hydrogen-terminated silicon (100)-(2×1) with singly capped dimer atoms, modified by adding 3.4 × 10¹⁴ cm⁻² of HCl, recoil ejection of SiCl3 from the surface, kick along the outward normal to the group SiCl3 as a whole, which has 1 Si-Si bond to the surface and whose Si lies 1.19 Å below the highest atom, 1.18 nm² cell at 0 K
functional: r²SCAN molecular dynamics
remark: not checked against measurements
estimated residual outward kinetic energy of SiCl3 after escape, for a recoil energy of 4.373 eV: 0.12 eV